Simulation summary

With r²SCAN, we obtain for Mn substituting for Cu at the Σ5 (310)[001] symmetric tilt grain boundary in θ-CuAl2 (1.1 solute atoms per nm²) (remark: may include another fault beside the boundary; the solute's site lies off the boundary plane) a d$_{min}$(Mn-Cu) of 2.35 Å, a d$_{min}$(Mn-Al) of 2.42 Å, a net atomic charge of the Mn solute from Bader analysis of -1.78 e and a solute-induced expansion normal to the boundary (relative to the clean boundary) of 0.03 Å.